First-principles data

palladium monosulfide (PdS) [Fm-3m, No. 225] | DFT (PBEsol) (remark: doubtful: it includes the strain energy of another functional's geometry) | energy relative to the P42/m structure 198.4 meV/atom
palladium monoselenide (PdSe) [P6$_{3}$/mmc, No. 194] | DFT (PBE) (remark: doubtful: it includes the strain energy of another functional's geometry) | energy relative to the P42/m structure 36.97 meV/atom
PtSe [P6$_{3}$/mmc, No. 194] | SCAN (remark: doubtful: it includes the strain energy of another functional's geometry) | energy relative to the P42/m structure 349.5 meV/atom